According to r2SCAN+rVV10, the reaction [C11H19O2]* + Hf(NMe2)4 → NMe2* + [C11H19O2]Hf(NMe2)3* (Hf(NMe2)4 = tetrakis(dimethylamido)hafnium) at a full inhibitor layer of 2,2,6,6-tetramethyl-3,5-heptanedione (enol) (bound by Hthd → C11H19O2* + ½ H2; 1.3 per nm²) on bare Cu(111) (1.48 nm² cell) (remark: not checked against measurements; a product has no bond to the surface, and might desorb) has a reaction energy (from the separated reactants to the adsorbed products) of -2.02 eV.

According to rev-vdW-DF2//r2SCAN+rVV10, the reaction O-[C6H11]* + HfCl4 → O-HfCl3* + [C6H11]Cl at a full inhibitor layer of 3-hexyne (bound by hexyne + H* → C6H11*; 2.5 per nm²) on a-HfO$_2$ (6.7 OH/nm²) (1.19 nm² of surface per supercell) (remark: not checked against measurements; one patch of a glass that a learned potential made; the separated products may be too high) has a reaction energy (from the separated reactants to the separated products) of -0.32 eV.

According to optB88-vdW//r2SCAN+rVV10, the reaction RuO4 → RuO3* + O* at a full inhibitor layer of hexanethiol (bound by HexSH → C6H13S* + ½ H2; 5.7 per nm²), less one molecule per cell, on Ru (0001), bare (1.57 nm² of surface per supercell) (remark: not checked against measurements) has a reaction energy (from the separated reactants to the adsorbed products) of -3.96 eV.

At the r2SCAN+rVV10 level, the reaction HfI4 → HfI3* + I* at a full inhibitor layer of butanal (bound by butanal → C4H7O* + ½ H2; 4.0 per nm²) on W (110), bare (1.48 nm² of surface per supercell) (remark: not checked against measurements; the inhibitors move aside, over an unknown barrier) shows a reaction energy (from the separated reactants to the adsorbed products) of 0.05 eV.

According to r2SCAN+rVV10, the reaction [C6H5S]* + Mo(CO)6 → [C6H5S]Mo(CO)5* + CO at a full inhibitor layer of benzenethiol (bound by PhSH + OH* → C6H5S* + H2O; 2.7 per nm²) on a-Al$_2$O$_3$ (7.2 OH/nm²) (1.11 nm² of surface per supercell) (remark: not checked against measurements; one patch of a glass that a learned potential made; the slab has a lower form) has a reaction energy (from the separated reactants to the adsorbed products) of -0.27 eV and a reaction energy (from the separated reactants to the separated products) of -0.03 eV.

According to HSE06-D3(BJ)//r2SCAN+rVV10, the reaction O-H* + MoOF4 → O-MoOF3* + HF on amorphous SiO$_2$ with a methylated surface, used as a model of SiOCH, having 2.8 Si-CH$_3$ and 1.4 OH per square nanometer (1.45 nm² of surface per supercell) (remark: not checked against measurements; one patch of a glass that a learned potential made; the slab may have a lower form) has a reaction energy (from the separated reactants to the adsorbed products) of -0.63 eV, a reaction energy (from the separated reactants to the separated products) of -0.21 eV and a desorption energy of the gaseous product of 0.42 eV.

According to RPBE//rev-vdW-DF2, the decomposition of surface-bound C$_2$H$_4$ to 2 surface-bound CH$_2$ fragments on aluminum/rhodium-terminated RhAl(110) (remark: not checked against measurements) has a reaction energy (each species adsorbed separately) of 1.47 eV.

According to r2SCAN+rVV10//rev-vdW-DF2, the dissociation of adsorbed PF$_2$O into adsorbed PF$_2$ and O on Co(0001) (remark: not checked against measurements) has a reaction energy (each species adsorbed separately) of 0.42 eV.

At the r2SCAN+rVV10//rev-vdW-DF2 level, the reaction IrCl3* + Si* → IrCl2* + SiCl* on Ir(111) (remark: this method puts whole depositions too far uphill; a bond is so stretched that an adsorbate may be little more than its pieces) shows a reaction energy (each species adsorbed separately) of -0.86 eV.

At the RPBE//rev-vdW-DF2 level, the reaction MoOCl* → MoO* + Cl* on Mo(321) (remark: this method puts whole depositions too far uphill) shows a reaction energy (each species adsorbed separately) of -0.53 eV.

According to PBE0-D3(BJ) on r2SCAN+rVV10 geometries, the reaction Zr-O + H2O → Zr-OH + H-O of one molecule with one Zr-O bond in amorphous ZrSiO4 (mean over 3 typical bonds) (remark: the same calculation in r2SCAN+rVV10 missed its lab check on reaction energies; a learned potential made the glass; the search is unsure in glasses with a metal; at some sites the attacked bond doesn't fully break; at some sites it includes a lasting rearrangement of the glass) has a reaction energy (from the free gas and the empty glass, negative if favourable) of 0.66 eV.

According to rev-vdW-DF2, the reaction Al(CH3)3* + ScCl3* → Al(CH3)3Cl* + ScCl2* on Al/Sc-terminated Al3Sc(111) (remark: this method puts whole depositions too far uphill; an adsorbate has partly split) has a reaction energy (each species adsorbed separately) of 1.05 eV.